monoclinic Al2Ge2O7 (space group C2/c), interstitial Ni; r²SCAN, against HSE06's band edges; donor transition level below the conduction band minimum 1.25 eV; distance of the deepest charge transition level from the closer band edge 1.95 eV
TlBi16Mg7O48 (space group Fmmm); DFT (PBEsol); density 7.93 g/cm3; E_hull (compound itself excluded from the hull) 40 meV/atom; N(EF) 0.03 per eV per atom